DFT results

- Zr2CoNi intermetallic (space group P21/m): HSE12 calculated Eg 0.0 eV
- Sc2CS (space group P63/mmc), (11-20) facet, 3.4 Å film: HSE (remark: doubtful: it includes the strain energy of another functional's geometry) surface formation energy 1.3 J/m²
- lutetium stannate (Lu2Sn2O7) (space group Fd-3m), substitutional Ti impurity at the Lu site, 1 in 8: rMS-RPBEl (remark: doubtful: it includes the strain energy of another functional's geometry) ΔE_sub 2.9 eV
- Zr2AuZn intermetallic (space group I4/mmm): HSE D(E) averaged from about 0.4 eV below to about 0.4 eV above EF 0.815 states/eV per atom
- germanium disulfide (GeS2) (space group Fdd2), (010) facet, 20.7 Å film: r²SCAN ionization potential (IP) 6.5 eV
- Sr2ZnNAs (space group P21/m): GGA-PBEsol (remark: doubtful) mean clamped-ion dielectric constant 9.594, static refractive index n(0) averaged over directions 3.098
- SrScPt2Ga2 intermetallic (space group P-3m1): PET-OMat-S (machine-learned potential) E_form -1.0 eV per atom
- niobium manganese germanide (Nb2Mn3Ge) (space group R-3m): mBEEF D(E) averaged from about 0.4 eV below to about 0.4 eV above EF 0.846 states/eV per atom, spin polarization P close to the Fermi level -10.72 %, maximum site-projected spin moment 2.227 Bohr magnetons
- ordered BaMg0.5Cd0.5 (space group P4/mmm): GGA-PBEsol E_form -0.2 eV per atom
- LiAg2VS3Se (space group Cm): LDA orientationally averaged effective hole mass (harmonic average) 0.667 mₑ, energy relative to the composition-weighted average of Ag3VS3Se and Li3VS3Se in their R3m forms -12.52 meV per atom
- ordered In0.3Ga0.3Al0.4P0.6Sb0.4 (space group Cm): GGA-PBEsol energy relative to the composition-weighted average of In3Al2P3Sb2 and Ga3Al2P3Sb2 in their R3m forms 2.646 meV per atom
- cesium iron oxide (Cs4FeO3) (space group P-1), neutral missing Cs atom (site 4 of 4), 32-atom cell: GW (G0W0 from r2SCAN) calculated largest eigenvalue gap in the neighborhood of the Fermi level 1.308 eV, calculated gap between the highest occupied and lowest unoccupied levels 1.308 eV
- ordered Ti2PtSi1.5Ge0.5 (space group Amm2): GGA-PBEsol E_form -0.9 eV per atom
- HfNb7C6Si2 (space group P3m1), substitutional W impurity at the Nb site (site 5 of 7), 14.3% W: r²SCAN cell parameter a 3.188 Å, lattice constant c 22.91 Å, mean dopant–neighbour distance over the 3 closest atoms 2.133 Å, volumetric strain based on volume per atom -1.102 %
- Fe7GaAl4 intermetallic (space group P-3m1), substitutional Zn impurity at the Al site (next to 1 Al, 10 Fe and 3 Ga), 1 in 12: PBEsol+DMFT largest paramagnetic-state d-shell local moment at long times 1.393 Bohr magnetons, largest instantaneous d-shell magnetic moment 2.142 Bohr magnetons
- Nb5SiAs2 (space group I4/mcm), (101) facet, 11.4 Å film: r2SCAN+SOC (remark: doubtful: it includes the strain energy of another functional's geometry) surface formation energy 1.8 J/m²
- Cu2Pd4AuSn intermetallic (space group Amm2): r²SCAN D(E) averaged from about 0.4 eV below to about 0.4 eV above EF 0.333 states/eV per atom, energy relative to the composition-weighted average of Cu6AuSn and Pd6AuSn in their P-6m2 forms -87.84 meV per atom
- radium gallium arsenide (RaGaAs) (space group P3m1): GGA-PBEsol E_form -0.6 eV per atom
- SnSTe (space group C2), neutral interstitial H atom, 24-atom cell, from the pure elements: GGA-PBEsol formation energy E_f 0.2 eV
- strontium nickel gold antimonide (Sr2Ni3AuSb4) (space group C222): optB88-vdW D(E) averaged from about 0.4 eV below to about 0.4 eV above EF 0.510 states/eV per atom
- Zn3In2Se6 (space group R3), Zr substituting for In (site 2 of 2), 1 in 6: SevenNet-0 (machine-learned potential) ΔE_sub -1.4 eV
- C49 hafnium disilicide, substitutional Ga impurity at the Si site (next to 6 Hf and 2 Si), 2.78% Ga: GGA-PBEsol D(E) averaged from about 0.4 eV below to about 0.4 eV above EF 0.229 states/eV per atom
- tungsten iron phosphide (W2Fe3P) (space group P63/mmc), (10-10) facet, 8.2 Å film: HSE work function 4.6 eV
- manganese iron germanide (MnFeGe) (space group Pmmn), (010) facet, 5.7 Å film: r²SCAN D(E) averaged from about 0.2 eV below to about 0.2 eV above EF 0.511 states/eV per atom, spin polarization P close to the Fermi level -13.68 %, maximum site-projected spin moment 4.047 Bohr magnetons
- La2Zn3Al6 (space group P31m), Lu substituting for La, 1 in 6: r2SCAN+SOC (remark: doubtful: it includes the strain energy of another functional's geometry) ΔE_sub 0.8 eV
- niobium molybdenum ruthenium carbide (NbMoRuC) (space group P-6m2), substitutional Ta impurity at the Nb site, 1 in 8: mBEEF D(E) averaged from about 0.4 eV below to about 0.4 eV above EF 0.589 states/eV per atom
- K2In3 intermetallic (space group I4/mmm): LDA+SOC E_form -0.2 eV per atom
- zinc aluminum tin oxide (ZnAl2SnO6) (space group R3), neutral Zn-on-Al antisite (site 2 of 2), 40-atom cell: r²SCAN total magnetic moment per cell 1 Bohr magnetons, maximum site-projected spin moment 0.105 Bohr magnetons
- lanthanum titanium antimonide (LaTiSb2) (space group P4/nmm), (100) facet, 12.7 Å film: HSE D(E) averaged from about 0.2 eV below to about 0.2 eV above EF 0.682 states/eV per atom
- La3Pt2NiSn3 (space group P-62m), (10-10) surface, 13.1 Å film: HSE (remark: doubtful: it includes the strain energy of another functional's geometry) surface formation energy 1.1 J/m²
- strontium manganese nitride (Sr3MnN3) (space group P63/m), substitutional B impurity at the N site, 1 in 12: r²SCAN ΔE_sub 3.0 eV
- manganese iron silicide (MnFe2Si) (space group Fm-3m), substitutional Pb impurity at the Mn site, 1 in 8: r²SCAN (remark: doubtful) D(E) averaged from about 0.4 eV below to about 0.4 eV above EF 0.548 states/eV per atom, spin polarization P close to the Fermi level 51.67 %, total magnetic moment per cell 20.93 Bohr magnetons, maximum site-projected spin moment 3.054 Bohr magnetons